DFT results

An ordered monolayer of the alkyne C20H38 (R-C≡CH → RCC* + ½ H2, R = octadecyl) on bare Pt(111) surface was studied in rev-vdW-DF2 (remark: this kind of calculation missed its lab check; at one density or more, includes a rearrangement of the surface), where its surface coverage that minimizes the energy per molecule (out of 3.75, 4.28 and 5) equals 3.75 molecules/nm².